With DFT (LDA), we obtain for CsRbAgSb (space group Ama2) (remark: doubtful: it includes the strain energy of another functional's geometry) a formation energy of -0.4 eV/atom.
Calculations on tetragonal Y4FeRuNi2 (space group I4/mmm) with PET-OMat-S (machine-learned potential) yield a formation energy of -0.2 eV/atom.
With PET-OMAD-S (machine-learned potential), we obtain for orthorhombic ordered NbW0.5Mo4.5 (space group Immm) a formation energy of -0.1 eV/atom.
With DFT (r2SCAN), we obtain for tetragonal Zr4CuGa (space group I422) a formation energy of -0.3 eV/atom.
Calculations on hexagonal V4B2SnGe (space group P-6m2) with r²SCAN-L yield a formation energy of -0.3 eV/atom.
Calculations on BeZn2SeTe2 (space group P63mc) with hybrid DFT (HSE06) yield a formation energy of -0.6 eV/atom.
With SevenNet-l3i5 (machine-learned potential), we obtain for rhombohedral Ga3B2As5 (space group R3m) a formation energy of -0.1 eV/atom.
Calculations on Sr2GaTaO6 (space group C2/m) with MACE-MPA-0 (machine-learned potential) yield a formation energy of -2.9 eV/atom.
With vdW-DF-C09, we obtain for cubic PtSi2 (space group Fm-3m) a formation energy of -0.4 eV/atom.
With RPA@r²SCAN, we obtain for orthorhombic NbPd2 (space group Immm) a formation energy of -0.5 eV/atom.
When VB2 (hexagonal, P6/mmm) is measured, the formation enthalpy is -203.9 kJ/mol. Calculations on rhombohedral vanadium diboride (space group R-3m) with r²SCAN-L yield a formation energy of -0.6 eV/atom.
With r²SCAN+rVV10, we obtain for monoclinic ScInZn2Rh2O8 (space group C2/m) a formation energy of -1.8 eV/atom.
With SCAN, we obtain for CdInSbTe (space group R3m) (remark: doubtful: it includes the strain energy of another functional's geometry) a formation energy of -0.3 eV/atom.
With DFT (r2SCAN), we obtain for monoclinic Li2SnPbBr6 (space group Pm) a formation energy of -1.4 eV/atom.
Calculations on orthorhombic MgHN (space group Ama2) with PET-MAD-S 1.6 (machine-learned potential) yield a formation energy of -0.7 eV/atom.
Calculations on NaLiZnS2 (space group P3m1) with DFT (PBEsol) yield a formation energy of -1.1 eV/atom.
With TPSS, we obtain for rhombohedral ordered Si0.125Ge0.875 (space group R3) (remark: doubtful: it includes the strain energy of another functional's geometry) a formation energy of 0.1 eV/atom.
With MACE-MPA-0 (machine-learned potential), we obtain for trigonal Ba3SrTaNbO9 (space group P3m1) a formation energy of -3.1 eV/atom.
Calculations on tetragonal Nb8Pd (space group I4/mmm) with DFT (r2SCAN) yield a formation energy of -0.1 eV/atom.
With rVV10, we obtain for tetragonal Ti2Au (space group I4/mmm) a formation energy of -0.3 eV/atom.
With AM05, we obtain for tetragonal ordered AlAs0.8Sb0.2 (space group I-4m2) a formation energy of -0.3 eV/atom.
Calculations on tetragonal AgCu7 (space group P4/mmm) with DFT (PBEsol) yield a formation energy of 0.0 eV/atom.
With RPA@r²SCAN, we obtain for HfNb (space group Fd-3m) (remark: doubtful: it includes the strain energy of another functional's geometry) a formation energy of 0.1 eV/atom.
Calculations on CaSc2Pt3 (space group P4/mmm) with SOGGA yield a formation energy of -1.0 eV/atom.
With DFT (LDA), we obtain for tetragonal Mo4IrRh3 (space group I4/mmm) (remark: doubtful: it includes the strain energy of another functional's geometry) a formation energy of -0.2 eV/atom.
With DFT (PBEsol), we obtain for rhombohedral YLuO3 (space group R32) a formation energy of -3.6 eV/atom.
Calculations on orthorhombic Au3Ag4 (space group Immm) with r²SCAN+SOC yield a formation energy of -0.1 eV/atom.
Calculations on orthorhombic Fe6AlGaGe4 (space group Immm) with r²SCAN+rVV10 yield a formation energy of -0.1 eV/atom.
Calculations on orthorhombic Bi2S2BrI (space group Pmm2) with SG4 (remark: doubtful: it includes the strain energy of another functional's geometry) yield a formation energy of -0.5 eV/atom.
With PET-OMAD-S (machine-learned potential), we obtain for rhombohedral ordered ZnSe0.8Te0.2 (space group R3m) a formation energy of -0.6 eV/atom.
With DFT (LDA), we obtain for rhombohedral CaScS2 (space group R-3m) a formation energy of -2.2 eV/atom.
Calculations on rhombohedral ordered Ca0.5Ba0.5Se (space group R-3m) with DFT (PBEsol) yield a formation energy of -2.0 eV/atom.